Crystal & Case & Method & Remark & Bader charge of O (with the core hole, counting its charge) [e] \\
\hline
hydroxylated hexagonal La₂O₃(0001) (10.0 OH/nm²) & surface O atom (bonded to H and 2 La; 0.2 Å above the adsorbate-free surface's top heavy atom) beside reacted XeF2 (split into Xe (with no bond to the surface) and 2 × F (on La)), adsorption density 0.83 nm⁻² & r²SCAN on r²SCAN+rVV10 geometries & one of several forms of this termination; the surface is metastable, as it has a lower form; other products may be lower; a little less sure, as it converged slowly & -0.82 \\